First-principles data

ωB97X-D3(BJ) gives the exchange reaction SiH(CH₃)₃(g) + Al(CH₃)₃(g) → Si(CH₃)₄(g) + AlH(CH₃)₂(g) an entropy change of the reaction at 298 K and 1 bar of -12.5 J/(mol K) and a ZPE correction to ΔH_rxn of -0.9 kJ mol⁻¹.

ωB97X-D3(BJ) gives the protolytic elimination of HF from AlF₃ + CH₃OH to form Al(CH₃O)F₂ in the gas phase an entropy change of the reaction at 298 K and 1 bar of 4.3 J/(mol K) and a ZPE correction to ΔH_rxn of -5.8 kJ mol⁻¹.

ωB97X-D3(BJ) gives the gas-phase ligand exchange MoBr4 + AlH3 → MoHBr3 + AlH2Br an entropy change of the reaction at 298 K and 1 bar of 33.4 J/(mol K) and a ZPE correction to ΔH_rxn of 4.0 kJ mol⁻¹.

ωB97X-D3(BJ) predicts that MoCl₅ + SiH₄ → Mo(SiH₃)Cl₄ + HCl (silylation, gas phase) has an entropy change of the reaction at 298 K and 1 bar of 14.4 J/(mol K) and a ZPE correction to ΔH_rxn of -1.3 kJ mol⁻¹.